{"compound": "rock-salt MgS", "space_group": "Fm-3m, no. 225", "system": "P = 5 GPa", "method": "PBE", "conduction-band effective mass [mₑ]": 0.34}
{"compound": "hexagonal K3Sb", "method": "TASK", "conduction-band effective mass [mₑ]": 0.30}